compound; space group; system; functional; remark; result
C at the Σ3 (110) twist grain boundary in bcc Mo; -; one solute atom per 0.84 nm²; DFT (r2SCAN); only its sign was checked against measurements; "Rice-Wang change in the work of separation per solute atom (negative if embrittling) (solute at its most stable site on either fracture surface) -0.43 eV; change in the work of separation per area (solute at its most stable site on either fracture surface) -0.08 J/m²"
amorphous InGaZnO4 with 6.9 OH per nm²; -; Mo atom (bonded to 6 F, and to O of the surface) of intact adsorbed MoF6, coverage 0.86 per nm²; r²SCAN on r²SCAN+rVV10 geometries; "one small patch, and a learned potential made the glass; the surface is metastable, as it has a lower form; at best metastable, as a reacted form is lower; a bond of the surface opens"; Bader charge of Mo (ground state) 3.07 e
4H-SiC; -; magnesium incorporated on the silicon sublattice (Mg_Si), on the quasi-cubic site of Si, net spin 3 μB at charge +1 and 2 μB at charge 0; DD-r²SCAN; such values missed their lab check; "vertical emission energy if radiative (electron capture at charge +1) 2.69 eV; vertical photoionization energy (electron release from charge 0) 3.37 eV; vertical emission energy if radiative (hole capture at charge 0) 0.13 eV; vertical photoionization energy (hole release from charge +1) 0.81 eV"
gaseous W(O)H⁻; -; triplet, anion of: hydridooxotungsten; r²SCAN-D4//ωB97X-D3(BJ); -; electronic energy of the quintet relative to the triplet 0.07 eV
interstitial O atom in the vicinity of the a-HfO₂/a-InGaZn₄O₇ interface; -; 3.3 Å into the amorphous InGaZn4O7 from interface 1, bonded to 1 O + 2 Zn at charge 0, bonded to 1 Hf + 3 Zn at charge -2; TASK; "one site in one model; includes a wider rearrangement of the stack; the defect moves or rebonds away from this site; not converged with the cell's size; its depth differs with its charge; the same calculation in HSE06 missed its lab check"; effective correlation energy U (charge -1) -0.30 eV
amorphous Ga-Zn oxide (Ga:Zn = 1:1); -; "Ga atom (bonded to 4 O; 3.19 Å from the defect) at an O vacancy holding one H (charge +1; as H on metal; the missing O was bonded to 2 Ga and 2 Zn; nearest metals Zn at 1.6 Å, Zn at 1.9 Å, Ga at 3.1 Å, Zn at 3.1 Å and Ga at 3.2 Å)"; HSE06 on r²SCAN geometries; "such values missed their lab check; a learned potential made the glass; includes a lasting rearrangement of the glass"; quadrupole coupling C_Q of ⁷¹Ga 21.3 MHz
polar o-phase (Pca21) Hf₀.₅Zr₀.₅O₂ containing uncompensated O vacancies at a site concentration of 6.25%; -; stress-free, one quasi-random Hf16Zr16O60 cell, single domain, axis 1 the long one and 3 along the polarization as counted from fluorite; hybrid DFT (HSE06); not checked against measurements; "elastic constant C11 361 GPa; elastic constant C22 382 GPa; elastic constant C33 338 GPa; elastic constant C23 118 GPa; elastic constant C13 103 GPa; elastic constant C12 144 GPa"
regular In–O bond near the interface between amorphous InGaZnO₄ and amorphous SiO₂ on top of it; -; 1.8 Å into the amorphous InGaZnO4 from interface 1, total charge 0, reaction: among the atoms of In-O + HF, a step that breaks In-O, In-O, Zn-O, Zn-F, Zn-O and O-H and forms In-O, In-F, Zn-O, Zn-O and O-H; HSE06 + transition-state theory with a kT/h prefactor; "one path at one site in one model; a more direct path may be much lower; may include a change elsewhere in the stack; not checked against measurements"; "log10 of the zero-point-corrected forward rate per second (at 125 °C) 0.5; log10 of the zero-point-corrected forward rate per second (at 400 °C) 5.8; log10 of the zero-point-corrected reverse rate per second (at 125 °C) -1.2; log10 of the zero-point-corrected reverse rate per second (at 400 °C) 4.8"
W at the coincidence interface of Ru(0001) with N-terminated TiN(111); -; one solute atom per 1.01 nm², matched at 16:13 surface cells, rotated by 13.9°, TiN strained by 0.3% and 0.3%; DFT (PBEsol); "not checked against measurements; an idealized interface, with no sites tried inside the TiN"; segregation energy from a substitutional site in bulk Ru (negative if bound) (most stable site) -1.06 eV
Ta; Im-3m, #229; interstitial carbon (Cᵢ) diffusion; r²SCAN+rVV10 on rescaled r²SCAN geometries; the same calculation in r2SCAN missed its lab check on diffusivities; "migration barrier for diffusion in three dimensions (without zero-point energy) 1.56 eV; migration barrier for diffusion in three dimensions (with zero-point energy from r2SCAN) 1.52 eV"
formation of MoO(N(CH₃)₂)F₃ and SiH₃F from MoOF₄ and SiH₃N(CH₃)₂ by gas-phase ligand exchange; -; -; ωB97M-V//ωB97X-D3(BJ); not checked against measurements; "reaction enthalpy at 298 K -69.3 kJ/mol; Gibbs energy of reaction at 100 °C and 1 bar -68.2 kJ/mol; Gibbs energy of reaction at 200 °C and 1 bar -67.2 kJ/mol; Gibbs energy of reaction at 300 °C and 1 bar -66.1 kJ/mol; Gibbs energy of reaction at 400 °C and 1 bar -64.8 kJ/mol"
bare Ru(0001); -; "surface Ru atom (bonded to 9 Ru, and to Ta of the adsorbate; 0.1 Å below the adsorbate-free surface's top heavy atom) beside intact adsorbed TaCl5, coverage 0.99 per nm²"; PBEsol ΔSCF on r²SCAN+rVV10 geometries; its lab check passed, but had no case like this; "core-level Ru 3d5/2 binding energy (from the Fermi level, calibrated to one measured line) 279.62 eV; core-level Ru 3d5/2 binding-energy shift (relative to the substrate's own line) -0.38 eV"
Ta₂N; P-3m1, #164; randomly distributed substitutional Si on Ta sites, 12.1 per 100 lattice sites, or 18% of the Ta sites; DFT (PBEsol); "the lattice partly rebuilt itself on relaxing; a cell changed shape, which a film might not allow"; "shortest distance from Si to the nearest Si 2.34 Å; shortest distance from Si to the nearest N 1.71 Å; shortest distance from Si to the nearest Ta 2.44 Å; shortest distance from N to the nearest N 2.59 Å; shortest distance from N to the nearest Ta 2.01 Å; shortest distance from Ta to the nearest Ta 2.73 Å"
wurtzite GaN; P6₃mc, #186; fluorine incorporated on the nitrogen sublattice (F_N), charge +2, no free-carrier scattering, 1e20 defects/cm³, averaged over directions; r²SCAN + T-matrix and Boltzmann transport; "this method missed its lab check on dopants that give free carriers; the defect's scattering is probably a little low"; "lattice thermal conductivity at 300 K (free paths limited by boundaries to 20 nm) 15.6 W/(m K); lattice thermal conductivity at 300 K (free paths limited by boundaries to 100 nm) 32.1 W/(m K); lattice thermal conductivity at 300 K (free paths limited by boundaries to 1000 nm) 61.1 W/(m K)"
gaseous MnI2⁺; -; cation of: manganese diiodide; ωB97M-V//ωB97X-D3(BJ); spin-contaminated; ground-state spin multiplicity 5
β-Si₃N₄; P6₃/m, #176; defect pair of silicon on the nitrogen site and the nitrogen vacancy (Si_N–V_N), charge +1, spin 1/2, on the N site with 3 Si at a mean 1.73 Å and the N site with 3 Si at a mean 1.74 Å, about C1 symmetry, nucleus: Si with 3 N at 1.73 Å, with the most spin; PBEsol on HSE06 geometries; the isotropic part lacks core polarization; "isotropic ²⁹Si hyperfine coupling a -401 MHz; axial ²⁹Si hyperfine coupling b (A∥ = a + 2b) -30.7 MHz"